{"formula": "HfTi2N3", "sg": "Immm, No. 71", "xc": "r²SCAN, from the optical spectrum", "plasma frequency of the Drude term [eV]": 6.98}
{"formula": "Sr2CuGa", "sg": "R3m, No. 160", "xc": "r²SCAN, from the optical spectrum", "plasma frequency of the Drude term [eV]": 3.30}
{"formula": "MgTi2O4", "sg": "R3m, No. 160", "xc": "r²SCAN, from the optical spectrum", "plasma frequency of the Drude term [eV]": 0.93}
{"formula": "CaMg4Au2", "sg": "P42/mnm, No. 136", "xc": "r²SCAN, from the optical spectrum", "plasma frequency of the Drude term [eV]": 5.03}
{"formula": "Pd13Te2", "sg": "P-1, No. 2", "xc": "r²SCAN, from the optical spectrum", "plasma frequency of the Drude term [eV]": 3.22}
{"formula": "Mg4Zr3", "sg": "I4/mmm", "xc": "r²SCAN, from the optical spectrum", "plasma frequency of the Drude term [eV]": 3.77}
{"formula": "Ta3AlB8", "sg": "P6/mmm, No. 191", "xc": "r²SCAN, from the optical spectrum", "plasma frequency of the Drude term [eV]": 5.99}
{"formula": "Ta5As4", "sg": "I4/m", "xc": "r²SCAN+rVV10, from the optical spectrum", "plasma frequency of the Drude term [eV]": 2.71}
{"formula": "Sc4Rh", "sg": "I4/m, No. 87", "xc": "r²SCAN+rVV10, from the optical spectrum", "plasma frequency of the Drude term [eV]": 2.46}
{"formula": "Cr3SiB4", "sg": "Pmmm, No. 47", "case": "wavelength: 633, thickness: 10", "xc": "PBEsol, from the optical spectrum", "plasma frequency of the Drude term [eV]": 3.63}
{"formula": "ScCrC2", "sg": "Pmmn", "xc": "r²SCAN, from the optical spectrum", "plasma frequency of the Drude term [eV]": 2.34}
{"formula": "NbCo2B", "sg": "P21/c", "xc": "r²SCAN, from the optical spectrum", "plasma frequency of the Drude term [eV]": 1.27}